According to PBEsol, wurtzite-derived Zn2PN3 (biaxially strained by -1% in the (001) plane) has a mean atomic volume of 10 Å^3/atom.